WMoCo6 (Pmm2) by r²SCAN → electrons per atom (filled shells, W 5d) 5.1, band centre from the Fermi level (filled shells, W 5d) -3.29 eV, electrons per atom (filled shells, Mo 4d) 5.4, band centre from the Fermi level (filled shells, Mo 4d) -3.15 eV, electrons per atom (filled shells, Co 3d) 7.8, band centre from the Fermi level (filled shells, Co 3d) -2.35 eV
Ca5MnN5 (Pbcm) by r²SCAN → energy of formation -1.03 eV/atom
AgSnGeO5 (C2/c) by HSE06 → calculated least direct gap 2.26 eV, calculated band gap with spin-orbit coupling 2.17 eV
NaTl5Br6 (C2/m) by r2SCAN+rVV10 → hole mass (at 13° from [10−1]) 0.55 m_e, hole mass (at 12° from [101]) 1.1 m_e, hole mass (along b) 1.6 m_e
LaMgCu2 (Pmmn) by r²SCAN → resistivity times mean free path along worst axis 21.4 ×10⁻¹⁶ Ω m²
LuCmV2O8 (I-4m2) by r²SCAN → energy of formation -3.20 eV/atom
CaCo2N2 (I4/mcm) by r²SCAN → resistivity times mean free path along worst axis 276 ×10⁻¹⁶ Ω m²
CdCo2Se4 (Fd-3m) by r²SCAN → distance to the next valence band 0.00 eV
EuIrGe2 (Cmcm) by r²SCAN → states at the Fermi level 0.73 per eV per atom
Ca2MgPd4Ga3 (P-4m2) by r²SCAN → volume 19.0 Å³/atom
Ba4PbAt4 (C2/m) by r2SCAN+rVV10 → field gradient Vzz (Pb) 7.27 ×10²¹ V/m², field gradient's asymmetry (Pb) 0.13
Ti4Mn5Al (P4/mmm) by r²SCAN → nearest neighbours (Ti–Mn) 2.60 Å, nearest neighbours (Mn–Al) 2.62 Å
Rh5PdZn6 (Cmmm) by r²SCAN → plasma frequency 6.02 eV, rms Fermi velocity 6.63 ×10⁵ m/s, resistivity times mean free path 9.50 ×10⁻¹⁶ Ω m², lowest plasma frequency 5.71 eV, highest plasma frequency 6.35 eV, resistivity times mean free path along best axis 8.73 ×10⁻¹⁶ Ω m²
La7Ru2Ge2 (Imm2) by r²SCAN → resistivity times mean free path along worst axis 92.8 ×10⁻¹⁶ Ω m²
Cu9Ta16O48 (Fmmm) by r²SCAN → net moment 0.10 μB/atom
Ca2Rh4Sn3 (Cmce) by r²SCAN → states at the Fermi level per eV per atom of its element (Ca 3d) 0.18, states at the Fermi level per eV per atom of its element (Rh 4d) 0.43, states at the Fermi level per eV per atom of its element (Sn 5s) 0.054, states at the Fermi level per eV per atom of its element (Sn 5p) 0.31